Calculated properties

formula; case; functional; remark; In 3d chemical shift in binding energy, referenced to the average of all In sites in the defect-free film [eV]
amorphous InGaZnO4 (cooled at 3 K/ps); "In atom (with a share of the trapped electrons; neighbours O at 2.10, 2.21, 2.22 and 2.24 Å; nearest metal In at 2.80 Å; 4.08 Å from the defect) at interstitial H (charge -1; as a hydroxyl; nearest metals Ga at 2.4 Å, Ga at 2.5 Å, Zn at 2.5 Å, Ga at 2.6 Å and In at 2.7 Å)"; LAK ΔSCF on r2SCAN geometries; "not checked against measurements; a learned potential made the glass; metals trap two of the electrons, and in HSE06 such forms are almost never as stable as charge +1; includes a lasting rearrangement of the glass; without the cell's charged background, about 0.2 eV higher per unit of positive charge"; -0.16